Computed values

HSE06 gives Si on N's site in YAl3N4 (space group Cm) (an ordered alloy, on the 2a site with 4 Al neighbours at a mean 2.02 Å) (remark: this charge state isn't settled) a d_min(Si–Al), q = 0 of 2.43 Å, a Si off-site displacement, q = 0 of 0.24 Å, a d_min(Si–Al), q = -1 of 2.38 Å and a Si off-site displacement, q = -1 of 0.17 Å. DD-RSH-CAM gives a Si(N) center in ordered Sc₀.₁₂₅Al₀.₈₇₅N (space group No. 8) (atomically ordered alloy, substitution at the 2a Wyckoff site, 4 neighbouring Al atoms, average site–Al distance 1.94 Å) a d_min(Si–Al), q = 0 of 2.28 Å, a Si off-site displacement, q = 0 of 0.12 Å, a d_min(Si–Al), q = -1 of 2.27 Å and a Si off-site displacement, q = -1 of 0.07 Å. HSE06 gives Si on F's site in alpha-AlF3 (space group R-3c) a d_min(Si–Al), q = -3 of 2.26 Å and a Si off-site displacement, q = -3 of 1.06 Å.